DFT results

At the r2SCAN on HSE06 geometries level, a pair made of fluorine incorporated on the oxygen sublattice and a nitrogen-site vacancy (FO–VN) in sinoite (Si$_{2}$N$_{2}$O) (charge +1, spin 1/2, about C1 symmetry, nucleus: Si with 1 O at 1.60 Å and 2 N at 1.70 to 1.73 Å, 3.2 Å from the atom with the most spin) (remark: this charge is never the stable one; the isotropic part lacks core polarization) shows an isotropic ²⁹Si hyperfine coupling a of -367 MHz and an axial ²⁹Si hyperfine coupling b (A∥ = a + 2b) of -28.3 MHz.
At the a collision-limit estimate on CCSD(T)//PBE0-D3(BJ) level, the gas-phase reaction MoOF4 → MoOF3 + F (remark: not checked against measurements) shows a log10 of an upper bound on the high-pressure rate constant in s⁻¹ (200 °C) of -27.7, a log10 of an upper bound on the high-pressure rate constant in s⁻¹ (300 °C) of -19.6 and a log10 of an upper bound on the high-pressure rate constant in s⁻¹ (400 °C) of -13.9.
At the DD-PBE0 on r2SCAN geometries level, an interstitial metal atom, Ba, in a-SiN:H with hydrogen concentration of 20 at.% (mean of per-cell minimum-energy sites) (remark: not checked against measurements; the glass is a bond-switching model; the guest binds to a flaw of the glass in some cells) shows a transition level above valence band (+2/0) of 2.99 eV.
According to a collision-limit estimate on r2SCAN-D4//PBE0-D3(BJ), the gas-phase reaction SnH2(NH3) → SnH2 + NH3 (remark: not checked against measurements) has a log10 of an upper bound on the high-pressure rate constant in s⁻¹ (200 °C) of 6.5, a log10 of an upper bound on the high-pressure rate constant in s⁻¹ (300 °C) of 8.2 and a log10 of an upper bound on the high-pressure rate constant in s⁻¹ (400 °C) of 9.4.
At the DD-RSH-CAM level, Y on Sc's site in ScAl7N8 in Cm (an ordered alloy) shows an emission width at 300 K (electron capture at charge +1) of 0.62 eV.
At the ωB97M-V/SMD//B3LYP-D4 with 12 explicit outer waters level, the acid dissociation [Rh(OH)$_{2}$(H$_{2}$O)$_{4}$]⁺ ⇌ [Rh(OH)$_{3}$(H$_{2}$O)$_{3}$] + H⁺ in water (remark: this method missed its lab check; the method's mean absolute error on like measurements is 1.6 log units) shows a pKa at 25 °C of 5.2 and a standard Gibbs energy of reaction at 25 °C of 29.8 kJ/mol.
According to DFT (PBEsol), Hf$_{0.5}$Zr$_{0.5}$O$_{2}$:Sc (Pca2₁, 12.5% cation-site substitution, 3.12% of O sites vacant for charge balance) ((111) film, -2% biaxial strain, Hf$_{14}$Zr$_{14}$Sc$_{4}$O$_{62}$ SQS cell, single domain, axis 1 = long axis, axis 3 ∥ P (fluorite reference)) (remark: not checked against measurements; the polar phase is strongly distorted) has an elastic constant C11 of 349 GPa, an elastic constant C22 of 407 GPa, an elastic constant C33 of 424 GPa, an elastic constant C23 of 146 GPa, an elastic constant C13 of 126 GPa and an elastic constant C12 of 159 GPa.
According to B3LYP-D4/C-PCM, the second intermediate in the aqueous cleavage of the Si-O bond of Si(OSi(OH)3)2F-OSi(OH)3 (a cluster model of SiO2) by HF2⁻ (3 further explicit waters, etchant at 1 mol/L, associative path; at this point: adduct) has a Si-O distance (bond to the leaving group) of 1.968 Å.
According to DFT (PBEsol), the 180° polarization domain wall on (10$\bar{1}$0) in wurtzite-structure ZnS (IDB* model of the zigzag inversion domain boundary, ε$_{11}$ = ε$_{22}$ = -2% (3 = polar axis)) (remark: not checked against measurements) has a wall energy of 181.1 mJ/m², a barrier for the whole wall to move one step of 299.8 mJ/m² and a change in polarization across the wall of 136.3 μC/cm².
According to r2SCAN+rVV10//rev-vdW-DF2, the reaction Si2H6* → 2 SiH3* on Rh(111) precovered with 4.0 Cl per nm² (1.01 nm² cell) (remark: the same calculation in rev-vdW-DF2 missed its lab check on clean surfaces' barriers; an adsorbed state may be short-lived; the path may rise further; only an estimate, as no saddle converged; the slab's lower magnetic state isn't used; further bonds break past the saddle) has a reverse activation barrier from the separately adsorbed products of 3.96 eV.
According to HSE06 hybrid DFT, oxygen vacancy (V_O) in the vicinity of the Al$_{2}$O$_{3}$/Si(001) interface (Al$_{2}$O$_{3}$ on the top face of Si(001), site bonded to 4 Al in the amorphous Al$_{2}$O$_{3}$, 5.4 Å from interface 1) (remark: one site in one model; not converged with the cell's size; a lower structure may be missing; this method missed its lab check) has an effective correlation energy U (charge +1) of -1.10 eV.
According to rev-vdW-DF2, the reaction ring-C6* → chain-C6* on Si-terminated tetragonal WSi2(112) (chain-C6: a chain of bare carbon atoms, ring-C6: a ring of bare carbon atoms) (remark: this method missed its lab check; the surface itself rearranges; a pose that displaces a surface atom is lower) has an activation barrier from the adsorbed reactant of 1.15 eV.
At the HSE06 hybrid DFT level, a substitutional fluorine impurity (F_O) in an amorphous oxide of Ga and Zn in the atomic ratio 1:2 (O site, d(O–Ga) = 1.83, 1.85 Å and d(O–Zn) = 1.99 Å in the pristine structure, E$_{F}$ = E$_{CBM}$, chemical potentials from ½F$_{2}$ and ½O$_{2}$) (remark: a learned potential made the glass; not checked against measurements; one site in one model) shows a formation energy (charge +1) of 0.03 eV and a formation energy (charge -1) of 0.95 eV.
At the rev-vdW-DF2 level, the reaction Si(CH3)(OC(CH3)(CHC(CH3)(O)))* → acac* + SiCH3* on Mo(110) (acac: acetylacetonate) (remark: not checked against measurements) shows a reaction energy (each species adsorbed separately) of -0.76 eV.
According to r2SCAN+rVV10, O at the coincidence interface of Ru(0001) with two sheets of graphene (one solute atom per 0.82 nm², matched at 13:16 surface cells, rotated by 13.9°, graphene strained by -1% and -1%) (remark: not checked against measurements; an idealized interface, with no sites tried inside the graphene) has a free-surface segregation energy from an interstitial site in bulk Ru (negative if bound) (solute on the graphene fracture surface) of -0.08 eV.
At the HSE06 on r2SCAN geometries level, an O atom (bonded to 4 In; 3.23 Å from the defect) at interstitial H (charge -1; as a hydroxyl; nearest metals In at 2.6 Å, In at 2.7 Å, In at 2.8 Å, In at 2.9 Å and In at 3.0 Å) in amorphous In$_{2}$O$_{3}$ (remark: such values missed their lab check; a learned potential made the glass; metals trap two of the electrons, and in HSE06 such forms are almost never as stable as charge +1; includes a lasting rearrangement of the glass) shows a quadrupole coupling C_Q of ¹⁷O of 3.77 MHz.
At the r2SCAN on r2SCAN+rVV10 geometries level, a Cl atom (bonded to Ti, and to Hf of the surface) of intact adsorbed TiCl4 on amorphous HfO$_{2}$ with a surface OH density of 6.7 nm⁻² (adsorption density 0.84 nm⁻²) (remark: one small patch, and a learned potential made the glass; a bond of the surface opens) shows a Bader charge of Cl (ground state) of -0.68 e, a Bader charge of Cl (with the core hole, counting its charge) of 0.02 e and an adsorbate's gain of Bader electrons with the core hole (which overstates the charge transfer) of 0.20.
At the rev-vdW-DF2 level, AlHCl adsorbed on the Al/Rh-terminated RhAl(110) surface (remark: a bond is so stretched that an adsorbate may be little more than its pieces) shows a net Bader charge on the adsorbate of 0.81 e, a work function change on adsorption (one adsorbate per 1.01 nm²) of 0.25 eV and a highest harmonic wavenumber of the adsorbate of 1764 cm-1.
At the optB88-vdW//r2SCAN+rVV10 level, the reaction Mo(cht)(CO)3 → Mo(cht)(CO)2* + CO* (Mo(cht)(CO)3 = tricarbonyl(cycloheptatriene)molybdenum) at a full inhibitor layer of acetylacetone (enol) (bound by Hacac → C5H7O2* + ½ H2; 2.7 per nm²) on bare W(110) (1.48 nm² cell) (remark: not checked against measurements; from a constrained structure, not a true saddle; other bonds change too; the top may be a constrained point on the way into the layer) shows a transition-state energy (relative to the separated reactants) of 1.54 eV and a shift of the transition-state energy by the inhibitor (inhibited less uninhibited surface, each at its best site) of 6.36 eV.
According to r2SCAN+rVV10, polar orthorhombic (space group No. 29) HfO$_{2}$ co-substituted with Y (12.5% of cation sites) and Ce (6.25% of cation sites) plus compensating O-site vacancies (3.12% of O sites) (zero pressure, one Hf$_{26}$Y$_{4}$Ce$_{2}$O$_{62}$ SQS) (remark: not checked against measurements; the polar phase is strongly distorted) has a mean optical permittivity of 4.76.
According to ωB97M-V//r2SCAN+rVV10, the reaction Ni* + H(Me2amd)(g) → Ni(Me2amd)* + H* (on O) (Me2amd = N,N'-dimethylacetamidinate) at a top Ni atom (originally bonded to 5 O) on bare (100) facet of NiO (1.38 nm² surface cell) (remark: not checked against measurements) has a reaction energy of the ligand's uptake of -1.22 eV.
At the transition-state theory with Eckart tunneling on r2SCAN-D4//ωB97X-D3(BJ) level, the gas-phase oxidative addition RhCl(PF3) + N2H4 → Rh(NH2)2Cl(PF3) (remark: the same calculation in ωB97M-V missed its lab check on rates; needs a change of spin, so may be far slower; may be far slower at low pressure; a path in another spin may be far faster) shows a log10 of the rate constant in cm³ molecule⁻¹ s⁻¹ (100 °C, triplet path, high-pressure limit) of -14.1, a log10 of the rate constant in cm³ molecule⁻¹ s⁻¹ (200 °C, triplet path, high-pressure limit) of -14.1, a log10 of the rate constant in cm³ molecule⁻¹ s⁻¹ (300 °C, triplet path, high-pressure limit) of -14.0 and a log10 of the rate constant in cm³ molecule⁻¹ s⁻¹ (400 °C, triplet path, high-pressure limit) of -13.9.
At the DFT (PBEsol) level, the A step (close-packed, with a square microfacet) on the (111) surface of NiSi2 (fluorite structure, unreconstructed, terrace ending in a whole Si-Ni-Si layer, one layer high, from the vicinal (112) surface with terraces 8.8 Å wide, second lowest-energy edge termination in PBEsol at midway chemical potentials, whose least coordinated atom is Si with 5 neighbours, with 1 more Si atom per period than the crystal and its terraces would have) (remark: rough, as it depends on the slab's thickness; such dipoles came out smaller than the few measured ones) shows a step dipole moment per period (positive if it lowers the work function) of -0.124 D.
According to LC-ωPBE-D3(BJ)/SMD//B3LYP-D4, the aqueous cleavage of the Ga-O bond of Ga(OH)2(H2O)-OZn(OH)(H2O)2 (a cluster model of an oxide of In, Ga, Zn or Sn, such as IGZO or ITO) by acid hydrolysis with H3O⁺ (1 M etchant, +3 explicit H2O, hydrolytic cleavage) (remark: this method missed its lab check; includes the metal's uptake of water; the metal may hold too few waters; forms with a further bridge, which can be much lower, were left out) has a Gibbs energy of the reactant complex relative to the separated reactants (25 °C) of -40.9 kJ/mol, a Gibbs energy of the transition state relative to the separated reactants (Ga-O breaks, 25 °C) of 23.5 kJ/mol and a Gibbs energy of the product complex relative to the separated reactants (25 °C) of -29.6 kJ/mol.
At the rev-vdW-DF2 level, gaseous AlC9H22NO2, the monomer of Al2(C7H16NO2)2(Me)4 (C7H16NO2 has SMILES COCCNCC(C)(C)[O-]) (from the crystal with space group P-1, 2 formula units per primitive cell) shows a dipole moment of 4.89 D.
According to DFT (PBEsol), a kink in the step along [010] on the (100) surface of TiN in No. 225 (unreconstructed, from the vicinal (21 -1 5) surface with kinks 10.5 Å apart and terraces 8.8 Å wide, the sort of kink that has 0.5 more N atoms than the crystal and its terraces would have, mean over the N atoms with 5 neighbours within 2.53 Å) has an outward displacement from the bulk site (normal to the vicinal surface) of 0.03 Å and a mean change in its bond lengths from the bulk of -0.4 %.
At the r2SCAN+rVV10 level, a surface N atom (bonded to H and Si, and to Zr of the adsorbate; accepting an H bond from N; 0.1 Å above the adsorbate-free surface's top heavy atom) beside the adsorbed product of the step N-H* + Zr(NMe2)4 → N-Zr(NMe2)3* + HNMe2 on β-Si3N4(0001) with 6.0 NH2 and 6.0 NH per nm² (coverage 0.67 per nm²) (remark: the product may have lower forms) shows a bond length N-H of 1.01 Å, a bond length N-Si of 1.70 Å, a bond length N-Zr (to the adsorbate) of 2.14 Å and a hydrogen-bond length from H to its acceptor (accepted from N) of 2.23 Å.
At the ωB97M-V//PBE0-D3(BJ) level, the gas-phase reaction BCl2(SH) → BCl2 + SH (remark: not checked against measurements) shows a bond dissociation enthalpy at 298 K of 445.1 kJ/mol, a Gibbs energy of reaction at 298 K and 1 bar of 399 kJ/mol, a Gibbs energy of reaction at 500 K and 1 bar of 367 kJ/mol and a Gibbs energy of reaction at 700 K and 1 bar of 336 kJ/mol.
At the r2SCAN+rVV10 level, a C atom (in C8H18N2W; bonded to 3 H and C; one of 6 alike) of the adsorbed product of the step O-H* + O-W(NtBu)2(NMe2)* → (O)2W(NtBu)2* + HNMe2 (earlier: W(NtBu)2(NMe2)2 binds at O-H and loses NMe2 as HNMe2) on amorphous SiO$_{2}$ with a surface OH density of 4.1 nm⁻² (adsorption density 0.69 nm⁻²) (remark: one small patch, and a learned potential made the glass; the surface is metastable, as it has a lower form; the product may have lower forms) shows a bond length C-H of 1.09 Å, a bond length C-C of 1.53 Å and a height above the adsorbate-free surface's top heavy atom of 1.0 Å.
According to r2SCAN + transition-state theory with r2SCAN vibrations, Ta$_{2}$Si in No. 140 (Ta-rich by 0.2 at.%) (remark: this method missed its lab check on diffusion in compounds; a lower path may exist) has a Arrhenius activation energy at 300 °C of the net-transport (not tracer) diffusivity of Si (in the basal plane) of 5.72 eV, a log10 of the net-transport (not tracer) diffusivity of Si in cm²/s at 100 °C (in the basal plane) of -77.3, a log10 of the net-transport (not tracer) diffusivity of Si in cm²/s at 300 °C (in the basal plane) of -50.2, a log10 of the net-transport (not tracer) diffusivity of Si in cm²/s at 400 °C (in the basal plane) of -42.8, a prefactor of the net-transport (not tracer) diffusivity of Si (in the basal plane) of 1 cm²/s and an activation volume of the net-transport (not tracer) diffusivity of Si (in the basal plane) of 1.10 atomic volumes.
According to HSE06 on r2SCAN geometries, an O atom (bonded to 2 In and 2 Zn; 3.98 Å from the defect) at an O vacancy holding two H (charge 0; as two H on metals; the missing O was bonded to 4 In; nearest metals In at 2.1 Å, In at 2.2 Å, In at 2.2 Å, In at 2.3 Å and Zn at 3.5 Å) in amorphous In-Zn-O with In:Zn = 1:1 (remark: such values missed their lab check; a learned potential made the glass) has a quadrupole coupling C_Q of ¹⁷O of 2.89 MHz.
According to G0W0@r2SCAN + r2SCAN relaxation energies, Li on Zr's site in ZrO2 in Pca21 (remark: a charge may not be stable; the host's gap may be too narrow; the carriers probably lie mostly on the host's atoms; a doubtful quasiparticle; not converged with the cell's size; not checked against measurements) has a transition level above valence band (0/-1) of 0.68 eV.